ZnMgO2 (R-3m, #166) / r2SCAN / energy relative to the Cm structure: -3.41 meV/atom
zinc-blende SiGe / PBE / energy relative to the Cm structure: 5.76 meV/atom
SiSn (Fm-3m, #225) / PET-MAD-S 1.6 (machine-learned potential) / energy relative to the Cm structure: 323.6 meV/atom
CuAu-ordered AlGaN2 / rSCAN (remark: doubtful: it includes the strain energy of another functional's geometry) / energy relative to the Cm structure: 9.70 meV/atom